CsBrF₂ (space group R-3m, no. 166) was studied in DFT-LDA, where its hole mass (harmonic mean over directions) equals 2.392 m_e.